According to PBEsol+U, an ultrathin sheet of ZnH$_{2}$O$_{2}$ has a conduction band minimum below the vacuum level of 1.38 eV.
According to MS2, an ultrathin sheet of copper difluoride (CuF$_{2}$) has a conduction band minimum below the vacuum level of 5.75 eV.